Calculated properties

C54-TiSi2(001), restructured from the clean surface, after adsorbing 11.5 S per nm², cell area 1.57 nm² by r²SCAN+rVV10 (remark: a rebuilt layer, which a real surface needn't reach; from a provisional projection) -> mean ICOHP of the intact back bonds to Si, Ti before the modification (surface Si bonded to 1 S of the added atoms) -2.44 eV, mean ICOHP of the intact back bonds to Si, Ti after the modification (surface Si bonded to 1 S of the added atoms) -2.42 eV